Computed values

[HSE06] orthorhombic Cs2PbSnBi2 [Pnma]: theoretical band gap E_g = 1.1 eV
[r2SCAN] LiZn2SnO4 [I-42m]: theoretical band gap E_g = 0.0 eV
[HSE06] rhombohedral GaVO4 [R3c]: theoretical band gap E_g = 5.0 eV
[HSE06] Na2Mg2Al(PO4)3 [Iba2]: theoretical band gap E_g = 6.9 eV